First-principles data

r²SCAN+D3(BJ) gives a (010)-oriented surface of Al₃GaP₂Sb₂ (space group #8) (film thickness 10.3 Å) an ionization energy of 5.4 eV.